WC predicts that ordered Si0.5Ge0.5 (#166) has a calculated band gap of 0.34 eV. In the lab, Si0.5Ge0.5 (alloy, amorphous) shows an optical gap of 1.43 eV (film, hydrogenated a-Si,Ge:H, about 50 at.% Ge, magnetron sputtered, Tauc plot). LDA predicts that SnGeSSe (Pmc21) (+0.5% uniaxial strain along [001]) has a calculated band gap of 0.56 eV. PBE+D3(BJ) gives ordered In0.25Ga0.75Te (#156) (keeping the InGa3Se4 lattice) a mean distance to the nearest neighbour of 2.536 Å and a mean distance from the Te site to its 3 nearest neighbours of 2.629 Å. PBE gives CoNiGe2 (Pmc21) a volume of 13.5 Å³/atom.